First-principles data

crystal & symmetry & system & method & strain energy per atom [meV atom⁻¹] & mean in-plane stress σ$_{∥}$ (positive = tensile) [GPa] \\
\hline
Ca$_{2}$Pd$_{3}$Si & R$\bar{3}$m, no. 166 & under biaxial strain of +1% in the (11$\bar{2}$0) plane & PET-OMat-S (machine-learned potential) & 1.999 & 1.681 \\